First-principles data

r²SCAN on HSE06 geometries predicts that interstitial Ge in zinc-blende SiGe (F-43m) (an ordered alloy, charge +1, spin 1/2, about Cs symmetry, nucleus: Ge with 3 Si at 2.39 to 2.42 Å and 1 Ge at 2.48 Å, 3.19 Å from the atom with the most spin) (remark: this charge is never the stable one; the isotropic part lacks core polarization) has an isotropic ⁷³Ge hyperfine constant of -18.8 MHz and an anisotropic ⁷³Ge hyperfine coupling constant b (A∥ = a + 2b) of -1.19 MHz.